Computed values

[LC-ωPBE-D3(BJ)/SMD//B3LYP-D4] the aqueous cleavage of the B-O bond of B(OH)2-OSi(OH)3 (a cluster model of borosilicate glass) by H2O2 (keeping its O-O bond), 3 further explicit waters, etchant at 1 mol/L, associative path (remark: this method missed its lab check): Gibbs free energy of the reactant complex relative to the separated reactants at 25 °C = 22.7 kJ mol⁻¹, ΔG of the first intermediate (adduct) vs. separated reactants at 25 °C = 47.6 kJ mol⁻¹, Gibbs free energy of the second transition state (H transfer) relative to the separated reactants at 25 °C = 57.4 kJ mol⁻¹, free energy of intermediate 2 (an adduct) with respect to the isolated reactants at 25 °C = 59.2 kJ mol⁻¹, G(TS3, B-O breaking) − ΣG(isolated reactants) at 25 °C = 62.4 kJ mol⁻¹, relative Gibbs energy of the post-reaction complex (25 °C, separated reactants as zero) = 29.8 kJ mol⁻¹
[ωB97M-V/SMD//B3LYP-D4] oxidation of the Ge–Sn bond in the GeSn cluster model GeH2(OH)-SnH3 by H2O2 in aqueous solution, single-step oxidation in 1 M etchant, 3 extra water molecules treated explicitly (remark: this method missed its lab check): Gibbs free energy of the reactant complex relative to the separated reactants at 25 °C = 22.9 kJ mol⁻¹, relative Gibbs energy of the post-reaction complex (25 °C, separated reactants as zero) = -345.5 kJ mol⁻¹
[PBE0-D3(BJ)/SMD//B3LYP-D4] Si–Si bond scission by aqueous HF2⁻ in SiH2(OH)-Si(SiH3)2GeH3 (SiGe cluster model), associative pathway, 3 additional explicit waters, etchant concentration 1 mol/L (remark: this method missed its lab check): Gibbs free energy of the reactant complex relative to the separated reactants at 25 °C = 19.1 kJ mol⁻¹, ΔG of the first intermediate (adduct) vs. separated reactants at 25 °C = 61.8 kJ mol⁻¹, Gibbs energy of the second transition state relative to the separated reactants (Si-F forms, Si-O breaks and H transfer, 25 °C) = 78.9 kJ/mol, free energy of intermediate 2 (an adduct) with respect to the isolated reactants at 25 °C = 24.4 kJ mol⁻¹, Gibbs energy of the third transition state relative to the separated reactants (Si-Si breaks and H transfer, 25 °C) = 56.8 kJ/mol, INT3 free energy at 25 °C referenced to infinitely separated reactants (after bond scission, with a new group on the reaction center) = 24.3 kJ mol⁻¹
[ωB97M-V/SMD//B3LYP-D4] oxidative attack of peracetic acid on the Si–Ge bond of Si(GeH3)2(OH)–GeH3 (a cluster mimicking SiGe) in aqueous medium, stepwise oxidation mechanism, 3 additional explicit waters, etchant concentration 1 mol/L (remark: this method missed its lab check): Gibbs free energy of the reactant complex relative to the separated reactants at 25 °C = 18.7 kJ mol⁻¹, free energy of activation from the separated reactants to the first transition state at 25 °C (Si–O bond formation with 2 hydrogen transfers) = 81.9 kJ mol⁻¹, relative Gibbs energy of the intermediate adduct (25 °C, separated reactants taken as zero) = 75.7 kJ mol⁻¹, relative Gibbs energy of TS2 at 25 °C (forming Ge–O, breaking Si–Ge and O–O, separated reactants = 0) = 87.9 kJ mol⁻¹, relative Gibbs energy of the post-reaction complex (25 °C, separated reactants as zero) = -435.3 kJ mol⁻¹
[ωB97M-V/C-PCM//B3LYP-D4] the aqueous cleavage of the Si-Si bond of SiH(SiH3)2-SiH3 (a cluster model of silicon) by H3PO4, 3 further explicit waters, etchant at 1 mol/L, direct path with no adduct (remark: this method missed its lab check): Gibbs free energy of the reactant complex relative to the separated reactants at 25 °C = 39.3 kJ mol⁻¹, transition-state free energy relative to infinitely separated reactants at 25 °C (Si–O bond forms as Si–Si bond breaks, with 2 H transfers) = 151.4 kJ mol⁻¹, relative Gibbs energy of the post-reaction complex (25 °C, separated reactants as zero) = -31.8 kJ mol⁻¹
[ωB97M-V/SMD//B3LYP-D4] oxidative attack of peracetic acid on the Ge–Si bond of GeH3–SiH3 (a cluster mimicking SiGe) in aqueous medium, single-step oxidation in 1 M etchant, 3 extra water molecules treated explicitly (remark: this method missed its lab check): Gibbs free energy of the reactant complex relative to the separated reactants at 25 °C = 23.9 kJ mol⁻¹, Gibbs energy of the transition state relative to the separated reactants (Ge-O forms, Si-O forms, Ge-Si breaks, O-O breaks and H transfer, 25 °C) = 113.8 kJ/mol, relative Gibbs energy of the post-reaction complex (25 °C, separated reactants as zero) = -410.3 kJ mol⁻¹
[PBE0-D3(BJ)/SMD//B3LYP-D4] aqueous cleavage of the Sn-O bond of Sn(CH3)(OH)2-OSn(OH)2CH3 (a cluster model of a tin-oxo resist) by Cl⁻, plus 3 explicit H2O, etchant conc. 1 M, route beginning with attachment of the incoming group to the metal (remark: this method missed its lab check; includes the metal's uptake of water; the metal may hold too few waters; forms with a further bridge, which can be much lower, were left out): Gibbs free energy of the reactant complex relative to the separated reactants at 25 °C = -0.6 kJ mol⁻¹, intermediate free energy referenced to the free reactants (bond not yet broken, entering group other than water bonded to the metal, 25 °C) = -19.9 kJ mol⁻¹, G_rel(TS2) at 25 °C (Sn–O bond rupture, isolated reactants = 0) = 6.5 kJ mol⁻¹, relative Gibbs energy of the post-reaction complex (25 °C, separated reactants as zero) = -9.9 kJ mol⁻¹
[LC-ωPBE-D3(BJ)/SMD//B3LYP-D4] wet-etch step in which aqueous HF2⁻ breaks the Nb-O bond of the Nb2O5 cluster model NbO(OH)2-ONbO(OH)2, plus 3 explicit H2O, etchant conc. 1 M, route beginning with attachment of the incoming group to the metal (remark: this method missed its lab check; includes the metal's uptake of water; the metal may hold too few waters; forms with a further bridge, which can be much lower, were left out): Gibbs free energy of the reactant complex relative to the separated reactants at 25 °C = -2.0 kJ mol⁻¹, free energy of intermediate 1 (bond not yet cleaved, new ligand other than water bound to the metal) at 25 °C with respect to the separated reactants = -59.6 kJ mol⁻¹, Gibbs free energy of TS2 (Nb–F bond formation) relative to the separated reactants at 25 °C = -22.5 kJ mol⁻¹, ΔG(IM2) relative to isolated reactants (bond unbroken, new metal-bound group other than H₂O, T = 25 °C) = -82.8 kJ mol⁻¹, TS3 free energy referenced to the free reactants (H transfer, 25 °C) = -41.9 kJ mol⁻¹, free energy of intermediate 3 with respect to the isolated reactants at 25 °C (bond not yet cleaved, metal bearing a new group other than water) = -59.7 kJ mol⁻¹
[ωB97M-V/SMD//B3LYP-D4] H2SO4-assisted hydrolysis of the Si–O bond in the SiO2 cluster model Si(OSiH3)F2-OSiH3 in aqueous solution, 3 additional explicit water molecules, 1 M preassociated etchant, associative pathway (remark: this method missed its lab check): Gibbs free energy of the reactant complex relative to the separated reactants at 25 °C = 32.0 kJ mol⁻¹, free energy of the Si–O bond-forming transition state TS1 relative to the isolated reactants at 25 °C = 55.9 kJ mol⁻¹, ΔG of the first intermediate (adduct) vs. separated reactants at 25 °C = 46.9 kJ mol⁻¹, TS2 free energy vs. free reactants (2 H transfers, 25 °C) = 56.8 kJ mol⁻¹, free energy of intermediate 2 (an adduct) with respect to the isolated reactants at 25 °C = 49.6 kJ mol⁻¹, G(TS3, Si-O breaking) − ΣG(isolated reactants) at 25 °C = 58.9 kJ mol⁻¹
[ωB97M-V/SMD//B3LYP-D4] Ge-Ge bond cleavage in Ge(GeH3)(OH)2-GeH3 (a cluster model of germanium) by H2F3⁻ in aqueous solution, associative pathway, 3 additional explicit waters, etchant concentration 1 mol/L (remark: this method missed its lab check): Gibbs free energy of the reactant complex relative to the separated reactants at 25 °C = 34.2 kJ mol⁻¹, free energy of the Ge–F bond-forming transition state TS1 relative to the isolated reactants at 25 °C = 52.6 kJ mol⁻¹, ΔG of the first intermediate (adduct) vs. separated reactants at 25 °C = 40.9 kJ mol⁻¹, ΔG‡ of TS2 (Ge–Ge scission, 25 °C) measured from the separated reactants = 116.7 kJ mol⁻¹, Gibbs free energy of the second intermediate (bond cleaved, new group on the central atom) relative to the separated reactants at 25 °C = 110.7 kJ mol⁻¹, G(TS3, 2 H transfers) − ΣG(isolated reactants) at 25 °C = 118.8 kJ mol⁻¹
[DLPNO-CCSD(T)/CBS//B3LYP-D4 plus ωB97M-V/SMD solvation] acidic Si–C hydrolysis (cluster: SiF3-CH3, model for: low-k SiCOH, etchant: aq. H3O⁺), 1 further explicit water, etchant at 1 mol/L, associative path (remark: this method missed its lab check; with so few waters the separated reactants lie too high, so the etchant seems too reactive): Gibbs free energy of the reactant complex relative to the separated reactants at 25 °C = 35.9 kJ mol⁻¹, relative Gibbs energy of the intermediate adduct (25 °C, separated reactants taken as zero) = 79.1 kJ mol⁻¹, Gibbs energy of the second transition state relative to the separated reactants (Si-O forms, Si-C breaks and H transfer, 25 °C) = 210.5 kJ/mol
[ωB97M-V/SMD//B3LYP-D4] wet-etch step in which aqueous H2PO4⁻ breaks the Si-O bond of the SiO2 cluster model Si(OSiH3)3-OH, associative pathway, 3 additional explicit waters, etchant concentration 1 mol/L (remark: this method missed its lab check): Gibbs free energy of the reactant complex relative to the separated reactants at 25 °C = 13.7 kJ mol⁻¹, free energy of the Si–O bond-forming transition state TS1 relative to the isolated reactants at 25 °C = 44.6 kJ mol⁻¹, relative Gibbs energy of the intermediate adduct (25 °C, separated reactants taken as zero) = 33.2 kJ mol⁻¹, G(TS2) − G(separated reactants) for Si–O bond breaking with H transfer at 25 °C = 52.1 kJ mol⁻¹, relative Gibbs energy of the post-reaction complex (25 °C, separated reactants as zero) = 11.6 kJ mol⁻¹
[ωB97M-V/C-PCM//B3LYP-D4] the aqueous cleavage of the Si-N bond of SiF3-N(SiH3)2 (a cluster model of silicon nitride) by OH⁻, 3 further explicit waters, etchant at 1 mol/L, associative path (remark: this method missed its lab check): Gibbs free energy of the reactant complex relative to the separated reactants at 25 °C = 42.4 kJ mol⁻¹, ΔG of the first intermediate (adduct) vs. separated reactants at 25 °C = -83.5 kJ mol⁻¹, Gibbs free energy of TS2 (Si–O bond formation) relative to the separated reactants at 25 °C = -47.3 kJ mol⁻¹, free energy of intermediate 2 (an adduct) with respect to the isolated reactants at 25 °C = -51.7 kJ mol⁻¹, ΔG(separated reactants → TS3, 25 °C) for Si–N cleavage coupled with 2 H transfers = 1.4 kJ mol⁻¹, relative Gibbs energy of the post-reaction complex (25 °C, separated reactants as zero) = -101.3 kJ mol⁻¹
[r2SCAN-D4/SMD//B3LYP-D4] oxidation of the In–Sb bond in the InSb cluster model InCl2(H2O)-SbH2 by Br2 in aqueous solution, single-step oxidation in 1 M etchant, 3 extra water molecules treated explicitly (remark: this method missed its lab check; includes the metal's uptake of water; the metal may hold too few waters): Gibbs free energy of the reactant complex relative to the separated reactants at 25 °C = -5.4 kJ mol⁻¹, relative Gibbs energy of the post-reaction complex (25 °C, separated reactants as zero) = -217.5 kJ mol⁻¹
[ωB97M-V/C-PCM//B3LYP-D4] aqueous cleavage of the B-N bond of B(NH2)(OH)-NHB(NH2)2 (a cluster model of boron nitride) by OH⁻, associative pathway, 3 additional explicit waters, etchant concentration 1 mol/L (remark: this method missed its lab check): Gibbs free energy of the reactant complex relative to the separated reactants at 25 °C = 28.4 kJ mol⁻¹, free energy of the B–O bond-forming transition state TS1 relative to the isolated reactants at 25 °C = 84.9 kJ mol⁻¹, ΔG of the first intermediate (adduct) vs. separated reactants at 25 °C = 44.2 kJ mol⁻¹, Gibbs free energy of the second transition state (H transfer) relative to the separated reactants at 25 °C = 75.1 kJ mol⁻¹, free energy of intermediate 2 (an adduct) with respect to the isolated reactants at 25 °C = 61.6 kJ mol⁻¹, G(TS3, B-N breaking) − ΣG(isolated reactants) at 25 °C = 59.8 kJ mol⁻¹
[PBE0-D3(BJ)/SMD//B3LYP-D4] Si-Si bond scission by OH⁻(aq) in Si(OSiH3)(SiH3)2-SiH3 (a molecular model of Si under native oxide), associative pathway, 3 additional explicit waters, etchant concentration 1 mol/L (remark: this method missed its lab check): Gibbs free energy of the reactant complex relative to the separated reactants at 25 °C = 35.6 kJ mol⁻¹, ΔG of the first intermediate (adduct) vs. separated reactants at 25 °C = 23.5 kJ mol⁻¹, ΔG‡ of TS2 (Si–Si scission, 25 °C) measured from the separated reactants = 40.5 kJ mol⁻¹, Gibbs free energy of the second intermediate (bond cleaved, new group on the central atom) relative to the separated reactants at 25 °C = 17.7 kJ mol⁻¹, relative Gibbs energy of the post-reaction complex (25 °C, separated reactants as zero) = -82.2 kJ mol⁻¹
[LC-ωPBE-D3(BJ)/SMD//B3LYP-D4] NH3-aided reaction of Si(NH2)3-N(SiH3)2 (SiN cluster model) with liquid water to break the Si-N bond, associative pathway, 3 additional explicit waters, etchant concentration 1 mol/L (remark: this method missed its lab check): Gibbs free energy of the reactant complex relative to the separated reactants at 25 °C = 21.6 kJ mol⁻¹, Gibbs free energy of the first transition state (Si-O bond formation and H transfer) relative to the separated reactants at 25 °C = 65.3 kJ mol⁻¹, ΔG of the first intermediate (adduct) vs. separated reactants at 25 °C = 66.9 kJ mol⁻¹, Gibbs free energy of the second transition state (H transfer) relative to the separated reactants at 25 °C = 67.1 kJ mol⁻¹, free energy of intermediate 2 (an adduct) with respect to the isolated reactants at 25 °C = 9.7 kJ mol⁻¹, Gibbs free energy of the third intermediate (adduct) relative to the separated reactants at 25 °C = 37.7 kJ mol⁻¹
[ωB97M-V/C-PCM//B3LYP-D4] aqueous cleavage of the In-O bond of [In(OH)3-OSi(OH)3]⁻ (a cluster model of a silicate of In) by HF with H3O⁺, route starting with metal binding of the new group, in 1 M pre-associated etchant with 3 extra explicit solvent waters (remark: this method missed its lab check; includes the metal's uptake of water; the metal may hold too few waters; forms with a further bridge, which can be much lower, were left out): Gibbs free energy of the reactant complex relative to the separated reactants at 25 °C = -97.7 kJ mol⁻¹, free energy of the In–F bond-forming transition state TS1 relative to the isolated reactants at 25 °C = -86.3 kJ mol⁻¹, free energy of intermediate 1 (bond not yet cleaved, new ligand other than water bound to the metal) at 25 °C with respect to the separated reactants = -135.9 kJ mol⁻¹, TS2 free energy vs. free reactants (2 H transfers, 25 °C) = -110.8 kJ mol⁻¹, ΔG(IM2) relative to isolated reactants (bond unbroken, new metal-bound group other than H₂O, T = 25 °C) = -115.0 kJ mol⁻¹, G(TS3, In-O breaking) − ΣG(isolated reactants) at 25 °C = -94.8 kJ mol⁻¹
[ωB97M-V/C-PCM//B3LYP-D4] aqueous B(OH)2-OB(OH)2 + F⁻ reaction (B–O cleavage, B2O3 cluster model), associative pathway, 3 additional explicit waters, etchant concentration 1 mol/L (remark: this method missed its lab check): Gibbs free energy of the reactant complex relative to the separated reactants at 25 °C = 3.3 kJ mol⁻¹, free energy of the B–F bond-forming transition state TS1 relative to the isolated reactants at 25 °C = 30.2 kJ mol⁻¹, relative Gibbs energy of the intermediate adduct (25 °C, separated reactants taken as zero) = -3.2 kJ mol⁻¹, G_rel(TS2) at 25 °C (B–O bond rupture, isolated reactants = 0) = 64.1 kJ mol⁻¹, relative Gibbs energy of the post-reaction complex (25 °C, separated reactants as zero) = -0.2 kJ mol⁻¹
[ωB97M-V/SMD//B3LYP-D4] aqueous cleavage of the Ge-O bond of GeF3-OSiH3 (a cluster model of SiGe's oxide) by H2O2 (keeping its O-O bond), associative pathway, 3 additional explicit waters, etchant concentration 1 mol/L (remark: this method missed its lab check): Gibbs free energy of the reactant complex relative to the separated reactants at 25 °C = 33.5 kJ mol⁻¹, ΔG of the first intermediate (adduct) vs. separated reactants at 25 °C = -8.0 kJ mol⁻¹, Gibbs free energy of TS2 (Ge–O bond formation) relative to the separated reactants at 25 °C = 0.7 kJ mol⁻¹, free energy of intermediate 2 (an adduct) with respect to the isolated reactants at 25 °C = -18.8 kJ mol⁻¹, Gibbs free energy of the third intermediate (adduct) relative to the separated reactants at 25 °C = -24.1 kJ mol⁻¹, G_rel of the 4th TS (Ge–O bond-breaking step, 25 °C, separated reactants as reference) = 13.2 kJ mol⁻¹
[ωB97M-V/SMD//B3LYP-D4] Si-N cleavage reaction in the SiN_x wet etch by aqueous H3PO4 (model cluster Si(OH)3-NHSiF3), associative pathway, 3 additional explicit waters, etchant concentration 1 mol/L (remark: this method missed its lab check): Gibbs free energy of the reactant complex relative to the separated reactants at 25 °C = 21.3 kJ mol⁻¹, free energy of the Si–O bond-forming transition state TS1 relative to the isolated reactants at 25 °C = 41.8 kJ mol⁻¹, ΔG of the first intermediate (adduct) vs. separated reactants at 25 °C = 34.8 kJ mol⁻¹, Gibbs free energy of the second transition state (H transfer) relative to the separated reactants at 25 °C = 47.6 kJ mol⁻¹, free energy of intermediate 2 (an adduct) with respect to the isolated reactants at 25 °C = 32.2 kJ mol⁻¹, TS3 free energy referenced to the free reactants (H transfer, 25 °C) = 69.7 kJ mol⁻¹
[PBE0-D3(BJ)/SMD//B3LYP-D4] Si–N bond cleavage in the silicon nitride cluster model Si(NH2)3-NH2 by HF with HCl in aqueous solution, 3 additional explicit water molecules, 1 M preassociated etchant, associative pathway (remark: this method missed its lab check): Gibbs free energy of the reactant complex relative to the separated reactants at 25 °C = -50.2 kJ mol⁻¹, free energy of the Si–F bond-forming transition state TS1 relative to the isolated reactants at 25 °C = -23.7 kJ mol⁻¹, ΔG of the first intermediate (adduct) vs. separated reactants at 25 °C = -121.3 kJ mol⁻¹, free energy of intermediate 2 (an adduct) with respect to the isolated reactants at 25 °C = -120.3 kJ mol⁻¹, G_rel(TS2) at 25 °C (Si–N bond rupture, isolated reactants = 0) = -80.1 kJ mol⁻¹, relative Gibbs energy of the post-reaction complex (25 °C, separated reactants as zero) = -155.6 kJ mol⁻¹
[PBE0-D3(BJ)/SMD//B3LYP-D4] breaking of the In-N bond in a cluster model of InN, In(OH)F(H2O)-NHIn(OH)2(H2O), on reaction with HCl in the aqueous phase, route starting with metal binding of the new group, in 1 M pre-associated etchant with 3 extra explicit solvent waters (remark: this method missed its lab check; includes the metal's uptake of water; the metal may hold too few waters; forms with a further bridge, which can be much lower, were left out): Gibbs free energy of the reactant complex relative to the separated reactants at 25 °C = -70.3 kJ mol⁻¹, free energy of the In–Cl bond-forming transition state TS1 relative to the isolated reactants at 25 °C = -42.2 kJ mol⁻¹, intermediate free energy referenced to the free reactants (bond not yet broken, entering group other than water bonded to the metal, 25 °C) = -88.5 kJ mol⁻¹, G_rel(TS2) at 25 °C (In–N bond rupture, isolated reactants = 0) = -22.6 kJ mol⁻¹, relative Gibbs energy of the post-reaction complex (25 °C, separated reactants as zero) = -79.8 kJ mol⁻¹
[ωB97M-V/C-PCM//B3LYP-D4] NH2OH-induced Si-O bond rupture in the Si(OH)2F-OSi(OH)3 cluster model of SiO2 in aqueous media with the reagent's O as the donor atom, associative pathway, 3 additional explicit waters, etchant concentration 1 mol/L (remark: this method missed its lab check): Gibbs free energy of the reactant complex relative to the separated reactants at 25 °C = 10.4 kJ mol⁻¹, free energy of the Si–O bond-forming transition state TS1 relative to the isolated reactants at 25 °C = 29.1 kJ mol⁻¹, ΔG of the first intermediate (adduct) vs. separated reactants at 25 °C = 10.7 kJ mol⁻¹, free energy of intermediate 2 (an adduct) with respect to the isolated reactants at 25 °C = 70.7 kJ mol⁻¹, G(TS3, Si-O breaking) − ΣG(isolated reactants) at 25 °C = 75.7 kJ mol⁻¹, relative Gibbs energy of the post-reaction complex (25 °C, separated reactants as zero) = 35.9 kJ mol⁻¹
[ωB97M-V/SMD//B3LYP-D4] aqueous cleavage of the Sb-O bond of Sb(OH)2-OSb(OH)2 (a cluster model of the native oxide of a III-V compound of Sb) by OH⁻, associative pathway, 3 additional explicit waters, etchant concentration 1 mol/L (remark: this method missed its lab check): Gibbs free energy of the reactant complex relative to the separated reactants at 25 °C = 3.9 kJ mol⁻¹, Gibbs free energy of the first transition state (Sb-O bond formation and H transfer) relative to the separated reactants at 25 °C = 25.3 kJ mol⁻¹, relative Gibbs energy of the intermediate adduct (25 °C, separated reactants taken as zero) = 9.0 kJ mol⁻¹, Gibbs energy of the second transition state relative to the separated reactants (Sb-O forms and Sb-O breaks, 25 °C) = 26.1 kJ/mol, relative Gibbs energy of the post-reaction complex (25 °C, separated reactants as zero) = 15.4 kJ mol⁻¹
[ωB97M-V/C-PCM//B3LYP-D4] aqueous cleavage of the Si-O bond of Si(OSi(OH)3)F2-OSi(OH)3 (a cluster model of SiO2) by water, neat H₂O, associative path, 3 added explicit H₂O (remark: this method missed its lab check): Gibbs free energy of the reactant complex relative to the separated reactants at 25 °C = 2.8 kJ mol⁻¹, free energy of the Si–O bond-forming transition state TS1 relative to the isolated reactants at 25 °C = 21.2 kJ mol⁻¹, ΔG of the first intermediate (adduct) vs. separated reactants at 25 °C = 23.0 kJ mol⁻¹, free energy of intermediate 2 (an adduct) with respect to the isolated reactants at 25 °C = 43.7 kJ mol⁻¹, free energy of the third transition state (Si-O bond breaking with hydrogen transfer) with respect to the isolated reactants at 25 °C = 47.7 kJ mol⁻¹, relative Gibbs energy of the post-reaction complex (25 °C, separated reactants as zero) = 16.4 kJ mol⁻¹
[ωB97M-V/SMD//B3LYP-D4] the aqueous oxidation of the In-As bond of InCl2(H2O)-AsH2 (a cluster model of InAs) by Br2, 3 further explicit waters, etchant at 1 mol/L, one-step oxidation (remark: this method missed its lab check; includes the metal's uptake of water; the metal may hold too few waters): Gibbs free energy of the reactant complex relative to the separated reactants at 25 °C = 15.7 kJ mol⁻¹, relative Gibbs energy of the post-reaction complex (25 °C, separated reactants as zero) = -187.8 kJ mol⁻¹
[ωB97M-V/SMD//B3LYP-D4] aqueous cleavage of the Ti-N bond of Ti(OH)3-NHTi(OH)3 (a cluster model of the oxidised surface of a nitride of Ti) by NH2OH (by its O), plus 3 explicit H2O, etchant conc. 1 M, route beginning with attachment of the incoming group to the metal (remark: this method missed its lab check; includes the metal's uptake of water; the metal may hold too few waters; forms with a further bridge, which can be much lower, were left out): Gibbs free energy of the reactant complex relative to the separated reactants at 25 °C = -11.6 kJ mol⁻¹, free energy of intermediate 1 (bond not yet cleaved, new ligand other than water bound to the metal) at 25 °C with respect to the separated reactants = -0.6 kJ mol⁻¹, ΔG(IM2) relative to isolated reactants (bond unbroken, new metal-bound group other than H₂O, T = 25 °C) = -36.2 kJ mol⁻¹, relative Gibbs energy of the post-reaction complex (25 °C, separated reactants as zero) = -99.8 kJ mol⁻¹
[r2SCAN-D4/SMD//B3LYP-D4] Y-O bond scission in Y(OH)2(H2O)-OSi(OH)3 (Y silicate cluster model) by aqueous HF in the presence of H3O⁺, route starting with metal binding of the new group, in 1 M pre-associated etchant with 3 extra explicit solvent waters (remark: this method missed its lab check; includes the metal's uptake of water; the metal may hold too few waters; forms with a further bridge, which can be much lower, were left out): Gibbs free energy of the reactant complex relative to the separated reactants at 25 °C = -131.4 kJ mol⁻¹, free energy of the Y–F bond-forming transition state TS1 relative to the isolated reactants at 25 °C = -119.7 kJ mol⁻¹, free energy of intermediate 1 (bond not yet cleaved, new ligand other than water bound to the metal) at 25 °C with respect to the separated reactants = -168.4 kJ mol⁻¹, ΔG(IM2) relative to isolated reactants (bond unbroken, new metal-bound group other than H₂O, T = 25 °C) = -122.5 kJ mol⁻¹, relative Gibbs energy of the post-reaction complex (25 °C, separated reactants as zero) = -126.6 kJ mol⁻¹
[ωB97M-V/C-PCM//B3LYP-D4] aqueous wet-etch step in which water, with help from H3PO4, breaks the Si-O bond of the low-k OSG model Si(OSiH3)(CH3)2-OSiH3, adduct-free direct pathway, 1 M etchant, 3 added explicit waters (remark: this method missed its lab check): Gibbs free energy of the reactant complex relative to the separated reactants at 25 °C = 30.0 kJ mol⁻¹, Gibbs free energy of the transition state (Si–O formation, Si–O cleavage and 4 H transfers) relative to the separated reactants at 25 °C = 112.9 kJ mol⁻¹, relative Gibbs energy of the post-reaction complex (25 °C, separated reactants as zero) = 42.4 kJ mol⁻¹
[LC-ωPBE-D3(BJ)/SMD//B3LYP-D4] Si–Ge bond-breaking step in the wet etching of SiGe (modeled by the SiH2(GeH3)-GeH3 cluster) by aqueous HF with acetic acid, 3 additional explicit water molecules, 1 M preassociated etchant, associative pathway (remark: this method missed its lab check): Gibbs free energy of the reactant complex relative to the separated reactants at 25 °C = 34.0 kJ mol⁻¹, free energy of activation from the separated reactants to the first transition state at 25 °C (Si–F bond formation with 2 hydrogen transfers) = 78.2 kJ mol⁻¹, ΔG of the first intermediate (adduct) vs. separated reactants at 25 °C = 80.9 kJ mol⁻¹, Gibbs free energy of the second intermediate (bond cleaved, new group on the central atom) relative to the separated reactants at 25 °C = 111.2 kJ mol⁻¹, relative Gibbs energy of the post-reaction complex (25 °C, separated reactants as zero) = -33.3 kJ mol⁻¹
[ωB97M-V/SMD//B3LYP-D4] the aqueous cleavage of the Si-O bond of Si(CH3)-O at a corner of the cage Si4O6, whose other corners bear H (a cluster model of a low-k organosilicate) by water (helped by H3PO4), 3 further explicit waters, etchant at 1 mol/L, direct path with no adduct (remark: this method missed its lab check): Gibbs free energy of the reactant complex relative to the separated reactants at 25 °C = 26.3 kJ mol⁻¹, Gibbs free energy of the transition state (Si–O formation, Si–O cleavage and 4 H transfers) relative to the separated reactants at 25 °C = 76.5 kJ mol⁻¹, relative Gibbs energy of the post-reaction complex (25 °C, separated reactants as zero) = -35.1 kJ mol⁻¹